{"formula": "zircon GdVO4(100) surface", "case": "10.8 Å thin film", "xc": "PET-OMat-S (machine-learned potential)", "surface energy [J/m2]": 0.48}
{"formula": "ZrCuGeAs(100) surface", "sg": "P4/nmm", "case": "9.2 Å thin film", "xc": "optPBE-vdW", "remark": "doubtful: it includes the strain energy of another functional's geometry", "surface energy [J/m2]": 1.52}
{"formula": "In3AlAs2Sb2(11-20) surface", "sg": "P3m1", "case": "8.8 Å thin film", "xc": "HSE06", "remark": "doubtful: it includes the strain energy of another functional's geometry", "surface energy [J/m2]": 0.33}
{"formula": "YMoO3", "sg": "Pnma", "case": "(100) surface, 11.8 Å film", "xc": "HISS", "remark": "not the ground state; doubtful: it includes the strain energy of another functional's geometry", "surface energy [J/m2]": 1.65}